Calculated properties

K2NiF4-type Sr₂MnO₄ was studied in r2SCAN+U, where its percent a-axis strain at 1% volumetric strain equals 0.32 and its Δc/c (%) per 1% ΔV/V equals 0.36.

Bi2SbSe3 in P-3m1 was studied in r2SCAN+rVV10, where its percent a-axis strain at 1% volumetric strain equals 0.11 and its Δc/c (%) per 1% ΔV/V equals 0.79.

Within r2SCAN+rVV10, olivine-type Mn₂SnSe₄ is found to have a percent a-axis strain at 1% volumetric strain of 0.38, a percent change in lattice parameter b per 1% change in volume of 0.40 and a Δc/c (%) per 1% ΔV/V of 0.22.

TaFeGe in Pnma was studied in r2SCAN, where its percent a-axis strain at 1% volumetric strain equals 0.32, its percent change in lattice parameter b per 1% change in volume equals 0.29 and its Δc/c (%) per 1% ΔV/V equals 0.39.

Within r2SCAN, CaCuF4 in I4/mcm is found to have a percent a-axis strain at 1% volumetric strain of 0.39 and a Δc/c (%) per 1% ΔV/V of 0.22.

YZnAl in P6₃/mmc was studied in r2SCAN, where its percent a-axis strain at 1% volumetric strain equals 0.22 and its Δc/c (%) per 1% ΔV/V equals 0.56.

Within r2SCAN, TaPd₅Cu₂ in I4/mmm is found to have a percent a-axis strain at 1% volumetric strain of 0.29 and a Δc/c (%) per 1% ΔV/V of 0.43.

tetradymite (Bi2Te2S) in R-3m was studied in r2SCAN+rVV10, where its percent a-axis strain at 1% volumetric strain equals 0.15 and its Δc/c (%) per 1% ΔV/V equals 0.70.

Within r2SCAN+rVV10, BiSeBr (bismuth selenide bromide) in Pnma is found to have a percent a-axis strain at 1% volumetric strain of 0.13, a percent change in lattice parameter b per 1% change in volume of 0.13 and a Δc/c (%) per 1% ΔV/V of 0.74.

Within r2SCAN, Pd2Si in Pnma is found to have a percent a-axis strain at 1% volumetric strain of 0.33, a percent change in lattice parameter b per 1% change in volume of 0.41 and a Δc/c (%) per 1% ΔV/V of 0.27.

Within r2SCAN, BaNiGe in Pnma is found to have a percent a-axis strain at 1% volumetric strain of 0.46, a percent change in lattice parameter b per 1% change in volume of 0.20 and a Δc/c (%) per 1% ΔV/V of 0.34.

BiSb7Te12 in C2/m was studied in r2SCAN+rVV10, where its percent a-axis strain at 1% volumetric strain equals 0.17, its percent change in lattice parameter b per 1% change in volume equals 0.17 and its Δc/c (%) per 1% ΔV/V equals 0.56.